TiRhSi (Pnma)
functional: r²SCAN
ΔEf: -1.0 eV atom⁻¹

Y8CN3 (R-3m), (0001) surface
functional: r²SCAN
vacuum work function: 3.8 eV

Y2AgCd (No. 123)
functional: r²SCAN
magnetic moment: 0.0 μB/atom

Rb2CrF8 (112) surface (No. 62)
functional: r2SCAN+rVV10
remark: a learned potential puts a cut that couldn't be used 0.05 J/m² lower
electron affinity (semilocal DFT): 7.48 eV
semilocal IP: 8.06 eV